Calculations on GeS2 (I-42d) (-3% uniaxial strain along [001]) with HSE06+BSE yield a binding energy of the lowest zero-momentum exciton of 0.598 eV, a spectral position of the lowest-energy bright exciton of 3.371 eV and a refractive index at 589 nm including excitonic effects of 2.552. When unstrained GeS2 (amorphous) is measured, the refractive index is 2.2 (at 589 nm). Calculations on scheelite-type LuVO4 (-3.6% biaxial strain parallel to (110), zero out-of-plane strain) with r2SCAN yield an electron effective mass m* of 2.46 mₑ.